First-principles data

When BiAu<sub>2</sub> (Fd-3m) is calculated with r2SCAN meta-GGA, the shear modulus is 23 GPa and the Young's modulus is 65 GPa. We ran DFT (PBE) on NaOH (Cmc2<sub>1</sub>) and found that its shear modulus is 15.2 GPa and its Young's modulus is 39 GPa.